crystal, case, functional, remark, result
hydrogen interstitial near the heterointerface of an amorphous La2O3 film on amorphous SiO2, "3.5 Å into the amorphous SiO2 from interface 2, bonded to 1 O at charge +1, bonded to 1 Si at charge -1", HSE06 hybrid DFT, one site in one model; not converged with the cell's size; its depth differs with its charge; this method missed its lab check, transition level above valence band of amorphous La2O3 (+1/-1) 3.14 eV; transition level below conduction band of amorphous La2O3 (+1/-1) 1.58 eV; transition level above valence band of amorphous SiO2 (+1/-1) 5.34 eV; transition level below conduction band of amorphous SiO2 (+1/-1) 2.13 eV
O vacancy in the vicinity of the a-HfO2/a-La2O3 interface, 0.5 Å into the amorphous HfO2 from interface 1, HSE06 hybrid DFT, one site in one model; a lower structure may be missing; this method missed its lab check, transition level above valence band of amorphous La2O3 (+2/+1) 3.57 eV